First-principles data

r²SCAN on HSE06 geometries predicts that O on C's site next to Si on C's site in 4H-SiC (space group P63mc) (4H polytype, charge +1, spin 1/2, on the hexagonal site of C and the quasi-cubic site of C, about Cs symmetry) (remark: this charge is never the stable one) has a net spin on all the C atoms of 0.19 electrons, a net spin on all the O atoms of 0.10 electrons and a net spin on all the Si atoms of 0.71 electrons. DD-PBE0 on HSE06 geometries gives Pd on C's site in C (space group Fd-3m) (charge -1, spin 3/2, about Td symmetry) a net spin on all the C atoms of 2.15 electrons and a net spin on all the Pd atoms of 0.85 electrons.